Within HSE06, hexagonal NiSe (space group P63/mmc) is found to have a theoretical least direct gap of 1.77 eV.